[r²SCAN+D3(BJ)-ATM] scheelite-type LaAsO4: static k value = 14.3